DFT results

crystal & case & functional & remark & result \\
\hline
clean (100) surface of TiN & reaction RuO4 → RuO3* + O* at a full inhibitor layer of butyltrihydroxysilane (bound by Si(nBu)(OH)3 → SiC4H11O3* + ½ H2; 5.6 per nm²), 1.78 nm² cell, gas at 10 Pa & transition-state theory on optB88-vdW//r2SCAN+rVV10 & not checked against measurements; from a constrained structure, not a true saddle; the final products' energy is unknown; with estimated vibrations & log10 of the site-normalized net reaction rate in s⁻¹ at 150 °C, with competing channels neglected -37.6; log10 of the site-normalized net reaction rate in s⁻¹ at 250 °C, with competing channels neglected -30.5; log10 of the site-normalized net reaction rate in s⁻¹ at 350 °C, with competing channels neglected -25.7 \\
bare Mo(110) & (cyclopentadienyl)indium adsorbed on a full inhibitor layer of aniline (bound by aniline → C6H6N* + ½ H2; 2.6 per nm²), less one molecule per cell,, 1.54 nm² cell & rev-vdW-DF2//r2SCAN+rVV10 & not checked against measurements & adsorption energy of the intact molecule, negative when bound -1.68 eV \\